Computed values

Calculations on neutral Ag on the Bi site in trigonal Sr2Ag2PBi (P3m1, #156) (24-atom simulation cell, with respect to the elemental phases) with OFR2 (remark: doubtful: it includes the strain energy of another functional's geometry) yield a formation energy E_f of 1.70 eV.
With HSE06, we obtain for a (11-20)-oriented surface of rhombohedral KZn4P3 (R-3m, #166) (film thickness 6.0 Å) an ionization energy of 4.70 eV.
Calculations on a (1 0 0)-oriented surface of orthorhombic Sr2ZnPBi (Cmc21, #36) (film thickness 8.8 Å) with r2SCAN+rVV10 yield a calculated minimum direct band gap of 0.784 eV.
Calculations on a (10-11)-oriented surface of rhombohedral Sb3Te2 (R-3m, #166) (film thickness 10.9 Å) with HSE06 (remark: doubtful: it includes the strain energy of another functional's geometry) yield a surface formation energy of 0.23 J/m².
With WC, we obtain for a (11-20)-oriented surface of hexagonal ZrCuAl (P-6m2, #187) (film thickness 6.3 Å) a density of states N(E) averaged over approximately EF ± 0.4 eV of 0.882 states/eV per atom.
Calculations on Al substituting for In (site 2 of 2) in ε-InSe (P-6m2) (1 in 16) with r2SCAN+D3(BJ) yield a ΔE_sub of -0.30 eV.
Calculations on a (0 0 1)-oriented surface of monoclinic Ni2AuCu8 (C2/m, #12) (film thickness 16.5 Å) with r2SCAN yield a workfunction of 4.41 eV.
Calculations on a (1 0 0)-oriented surface of monoclinic Pd8Al2Sb (C2/m, #12) (film thickness 6.6 Å) with optB88-vdW yield a workfunction of 4.61 eV.
Calculations on Cu8GaGe2 (Immm) with r2SCAN yield a density of states N(E) averaged over approximately EF ± 0.4 eV of 0.265 states/eV per atom.
Calculations on tetragonal ZrTiZnGa (I-4m2, #119) with PET-MAD-S 1.6 (machine-learned potential) (remark: without LO-TO splitting) yield a highest Γ-point phonon frequency of 266 cm-1.
Calculations on a Ni dopant on a Co site in tetragonal CoAgCu6 (P4/mmm, #123) (sublattice concentration 1/4) with PBEsol yield an a-axis length of 3.635 Å, a unit-cell parameter c of 7.205 Å, a mean dopant-site bond length (CN = 12) of 2.515 Å and a lattice volume change on a per-atom basis of -0.081 %.
With HISS, we obtain for a neutral Cu vacancy in Pd5Au2Cu (I4/mmm) (32-atom cell) a density of states N(E) averaged over approximately EF ± 0.4 eV of 0.508 states/eV per atom.
Calculations on Ga substituting for Sn (site 2 of 2) in PbCdSn2Se4 (Pm) (1 in 8) with rVV10 yield an a-axis length of 4.339 Å, a unit-cell parameter b of 4.318 Å, a unit-cell parameter c of 11.92 Å, a mean dopant-site bond length (CN = 6) of 3.017 Å and a lattice volume change on a per-atom basis of -0.905 %.
Calculations on Mo substituting for P in CuPN2 (I-42d) (10% Mo) with r2SCAN (remark: doubtful: differences from other cells or methods may come from unequal k-meshes, smearings or other settings) yield a maximum atom-resolved spin moment of 0.581 μB.
With r2SCAN, we obtain for a neutral Pd vacancy in orthorhombic Pt2PdGe (Fmmm, #69) (supercell of 32 atoms) a mean outward relaxation of the nearest neighbours around the defect of -0.069 Å and a largest host-atom relaxation distance of 0.229 Å.
With rev-vdW-DF2, we obtain for triclinic Sr2In4O7N (P1, #1) (short dopant–dopant distance) a M_tot per cell of 2 μB and a maximum atom-resolved spin moment of 0.566 μB.